DFT results

With DFT-r2SCAN, we obtain for interstitial C solute at the asymmetric 52.2° Σ75 (3 -4 0)/(2 -11 10) boundary in fcc Ir (number 1 of 160 candidate sites, most stable first, ranked by a machine-learned force field, solute areal density 0.9 nm⁻²) (remark: not checked against measurements) a segregation energy from its most stable site in bulk Ir (negative if bound) of -1.83 eV.